compound, case, method, remark, result
bulk ZnTe (F-43m) in which Sb substitutes for 6.25% of the Te (N_Sb = 1.1×10²¹ cm⁻³), "periodic array of neutral dopants, at the undoped r2SCAN+rVV10 lattice, no spin-orbit coupling", TASK on r2SCAN geometries, the same calculation in HSE06 missed its lab check, rise of the absorption edge (undoped host with as many holes in rigid bands) 0.452 eV; optical effective mass (undoped host with as many holes in rigid bands) 0.537 m_e; unscreened plasma energy (undoped host with as many holes in rigid bands) 1.69 eV
gaseous Ta(SiCl3)Cl4, name: tetrachloro(trichlorosilyl)tantalum, binary-encounter-Bethe (BEB) theory on G0W0 levels//ωB97X-D3(BJ), not checked against measurements, total electron-impact ionization cross section at 70 eV 30.8 Å²; total electron-impact ionization cross section at 100 eV 29.4 Å²; total electron-impact ionization cross section at 200 eV 22.6 Å²; total electron-impact ionization cross section at 500 eV 12.9 Å²; total electron-impact ionization cross section at 1000 eV 7.71 Å²
thermal atomic layer deposition of HfSi on the silicon-terminated HfSi(210) surface (lattice parameters b < c < a) using HfCl4 followed by SiH3N(CH3)2, "doses: 10 Pa for 2 s then 100 Pa for 10 s, with 5 s purges", a mean-field microkinetic model on RPBE//rev-vdW-DF2 (worse than guessing on published processes), "this model missed its lab check; saturation is unsure, as dense layers rebuild the surface; no growth of HfSi; that may be false, as this functional puts deposition too far uphill", net Hf growth per cycle (100 °C) 0.00 atoms/nm²; net Si growth per cycle (100 °C) 0.00 atoms/nm²; net Hf growth per cycle (200 °C) 0.00 atoms/nm²; net Si growth per cycle (200 °C) 0.00 atoms/nm²; net Hf growth per cycle (300 °C) 0.00 atoms/nm²; net Si growth per cycle (300 °C) 0.00 atoms/nm²
fluorine-terminated (101) surface of α-cristobalite SiO2 with 4.9 F atoms/nm², "F atom (in CF2; bonded to C; one of 2 alike) of reacted CF2 (turned into CF3 (with F from the slab, on Si)), coverage 0.61 per nm²", HSE06 ΔSCF on r2SCAN+rVV10 geometries, "its lab check passed, but had no case like this; other products may be lower", "core-level F 1s binding energy (from the vacuum level of the adsorbate-free surface, calibrated to one measured line) 693.70 eV"